Calculated properties

Nb3VAs4Te4 (C2) | PBEsol | density of states within about 0.4 eV of the Fermi level 0.729 states/eV per atom | spin polarisation near the Fermi level 14.44 % | largest spin moment on one atom 0.826 μB | energy of mixing from NbAsTe and VAsTe in the Immm structure 9.762 meV/atom
Ge3 Sr1 (I4/mmm), substitutional Ga on the Ge site (site 2 of 2), 1 of 24 replaced | r²SCAN | lattice constant a 7.722 Å | lattice constant c 12.16 Å | change in volume per atom 0.079 %
TaCo2 (Fd-3m), Hf substituting for Ta, 1 in 8 | r²SCAN | density of states within about 0.4 eV of the Fermi level 0.990 states/eV per atom | spin polarisation near the Fermi level 2.93 % | largest spin moment on one atom 1.490 μB
As2 Ni1 Y2 (P6₃/mmc), (112̄0) face, slab thickness = 6.1 Å | HSE03 | calculated smallest direct gap 0.380 eV